Calculated properties

Ge₂Ta₂W [No. 127], (001) in-plane biaxial strain of -1.5% by mBEEF -> average DOS within approximately ±0.2 eV of the Fermi level 0.512 states/eV per atom
C₄Ta₃V [No. 221], -0.8% uniaxial strain parallel to [001] by AM05 -> computed E_gap 0.00 eV
In₃Rh₄Sc [No. 166], sheared by +2.25% between the [11̄00] and [0001] axes by HSEsol -> E_strained − E_unstrained 1.885 meV atom⁻¹, shearing stress 1.714 GPa
GeH₄ [No. 15] by G0W0+BSE -> binding energy E_bind of the lowest momentum-direct exciton 0.817 eV, optical reflectance for 589 nm light 12.21 %, 589 nm refractive index 2.074
CrRuFe2 [P4/mmm], +2.4% uniaxial strain along [110], other dimensions held by BEEF-vdW (remark: doubtful) -> net spin moment 0.67 μB per atom
AsGaIn₂P₂ [No. 71], external pressure of 20 GPa by HSE06 -> average DOS within approximately ±0.2 eV of the Fermi level 0.354 states/eV per atom
AgLi₅Se₄ [No. 12] by r2SCAN -> average volume per atom 22.2 Å³/atom
O₈Sr₆Ta [No. 225] by PBEsol -> average volume per atom 17.2 Å³/atom
Ni₄Pt₄Ta [No. 139] by AM05 -> net spin moment 0.10 μB per atom
CdHgMg₂Te₄ [No. 82], (001) in-plane biaxial strain of -3% by r2SCAN -> conduction-band effective mass 0.15 m_0
Ca2Rh3Pt [R-3m], at 2.5 GPa by PBEsol+SOC -> average DOS within approximately ±0.2 eV of the Fermi level 0.821 states/eV per atom
AlAsSe [P21/m] by r2SCAN+rVV10 -> computed lowest direct band-gap energy E_dir 1.321 eV
Al₄C₄FeMnMo₆ [No. 8], +0.8% uniaxial strain parallel to [010] by MACE-MPA-0 (machine-learned potential) -> average volume per atom 12.6 Å³/atom
KO₂Y [No. 194] by SevenNet-l3i5 (machine-learned potential) -> average volume per atom 16.5 Å³/atom
Al₂AsInN₂ [No. 156] by r2SCAN -> average volume per atom 15.8 Å³/atom
CoPdRu₂ [No. 123] by MACE-MPA-0 (machine-learned potential) -> wavenumber of the lowest-lying optical phonon at the Brillouin zone centre (negative if imaginary) 119.8 cm-1
CPSc₃ [No. 63] by LDA -> average DOS within approximately ±0.2 eV of the Fermi level 0.867 states/eV per atom
Au₄Ge₄La₃Y [No. 12] by HSE06 -> average DOS within approximately ±0.4 eV of the Fermi level 0.356 states/eV per atom
Pt2AgAuGa4 [Pm] by PBEsol -> ΔHf -0.42 eV/atom
I₆MgNaSc [No. 149] by DD-r2SCANH -> computed lowest direct band-gap energy E_dir 4.160 eV
Ba₂CuPt [No. 38] by r2SCAN -> average volume per atom 30.7 Å³/atom
PdV₅ [No. 123], (001) in-plane biaxial strain of -0.8% by r2SCAN -> strain component in the direction normal to (001) 0.876 %
Mg3SnPb2As3Sb3 [Cm] by SG4 -> ΔHf -0.05 eV/atom
β-W, -1% uniaxial strain parallel to [111] by r2SCAN (remark: doubtful: the average over energy may be far from the value at the Fermi level itself, and can even change the other way) -> average DOS within approximately ±0.2 eV of the Fermi level 0.325 states/eV per atom
MnSb₂Tb [No. 129], (001)-plane biaxial strain: +2.4%, cell clamped out of plane by HSE06 -> net spin moment 1.61 μB per atom
Mg2ZrPbO6 [R3] by RS-DDH -> computed lowest direct band-gap energy E_dir 4.204 eV
In₃O₁₄Si₂TaZn₃ [No. 150] by PBEsol -> ΔHf -2.00 eV/atom
Rb4K8SbAsBi2 [Imm2], at 2 GPa by PBEsol -> average volume per atom 38.7 Å³/atom
PdNiSn4 [P4/mmm], +2.25% uniaxial strain along [001] by LDA -> average DOS within approximately ±0.2 eV of the Fermi level 0.429 states/eV per atom
C₁₈H₈N₄Se₂ [No. 12], external pressure of 1 GPa by HSE06+D3(BJ) -> computed E_gap 0.00 eV
Au₅HfZn₄ [No. 123] by MACE-MPA-0 (machine-learned potential) (remark: without LO-TO splitting) -> highest Γ-point phonon frequency 143 cm-1
Rb₂S₄Sn₂Sr [No. 12], (001) in-plane biaxial strain of +1% by PET-OMAD-S (machine-learned potential) -> E_strained − E_unstrained 0.872 meV atom⁻¹, mean in-plane stress σ∥ (positive = tensile) 0.443 GPa